Mg3S2Te2Zn in Pmm2 by PET-MAD-S 1.6 (machine-learned potential) → lowest zone-center optical phonon frequency (negative if imaginary) 44.98 cm^-1
B4 magnesium selenide, -1.2% (10-10) biaxial strain by r²SCAN → lowest zone-center optical phonon frequency (negative if imaginary) 59.31 cm^-1, orientation-averaged phonon thermal conductivity at room temperature 24.24 W/mK, in-plane (⊥ c) lattice thermal conductivity at room temperature 23.02 W/mK, c-axis κ_lat at room temperature 26.68 W/mK, average lattice thermal conductivity of the isotopically pure crystal at room temperature 26.67 W/mK
Al3P5Sb2 in I-4m2, 3 GPa by optB88-vdW → electronic DOS in a window of about ±0.2 eV centered on the Fermi energy 0.154 states/eV per atom
CuNbZn in Cmcm by GGA-PBEsol → electronic DOS in a window of about ±0.2 eV centered on the Fermi energy 0.698 states/eV per atom, GH 64.94 GPa, polycrystalline Young's modulus (Hill) 172.7 GPa, direction-averaged ωp 3.961 eV, direction-averaged ρλ 12.03 10⁻¹⁶ Ω m², VRH Poisson's ratio 0.330
AsAuCs2 in Cmcm by r²SCAN → lowest zone-center optical phonon frequency (negative if imaginary) 31.34 cm^-1, orientation-averaged phonon thermal conductivity at room temperature 0.516 W/mK, average lattice thermal conductivity of the isotopically pure crystal at room temperature 0.516 W/mK
Si4GeC3 in P-43m, +1.6% biaxial strain in the (001) plane by PET-MAD-S 1.6 (machine-learned potential) → average volume per atom 12.8 Å³ per atom
AuNb3Ta in Cmmm by r²SCAN → calculated density 12.25 g/cm3, average nearest-neighbor distance 2.810 Å, unit-cell edge length a 4.427 Å, cell parameter along the b axis 23.23 Å, lattice parameter c 3.461 Å, average bond length from Ta to its 14 closest atoms 3.050 Å
C4HfSiTi2 in P3m1 by GGA-PBEsol (remark: without LO-TO splitting) → highest optical phonon frequency at Γ 803 cm^-1